| formula | system | method | remark | result |
|---|---|---|---|---|
| polar orthorhombic ZrO₂ (space group 29) with a cation-site Ti fraction of 18.8% | fully relaxed (zero stress), one Zr₂₆Ti₆O₆₄ SQS realization, single ferroelectric domain, Voigt axes 1 ∥ long lattice vector and 3 ∥ P counted from fluorite | r2SCAN+rVV10 | not checked against measurements; uncertain, as one strain is very soft; functionals disagree widely | piezoelectric coefficient d33 -10.5 pm/V |
| Hf₀.₅Zr₀.₅O₂ (polar orthorhombic, No. 29) doped with Y and W on 12.5% and 6.25% of the cation sites respectively | fully relaxed (zero stress), one Hf₁₃Zr₁₃Y₄W₂O₆₄ SQS realization, single ferroelectric domain, Voigt axes 1 ∥ long lattice vector and 3 ∥ P counted from fluorite | r2SCAN+rVV10 | not checked against measurements | piezoelectric coefficient d33 -3.1 pm/V; piezoelectric coefficient d31 -4.5 pm/V; piezoelectric coefficient d32 -2.3 pm/V; piezoelectric coefficient d15 -3.9 pm/V; piezoelectric coefficient d24 7.6 pm/V; substrate-clamped piezoelectric response d33,f along c -5.07 pm/V |